DFT results

Formula	Symmetry	Method	Theoretical direct band gap [eV]
Ce3N2Te2	C2/m	HSE06 hybrid DFT	1.27
Cs2UTeI5	I4mm	HSE06 hybrid DFT	1.27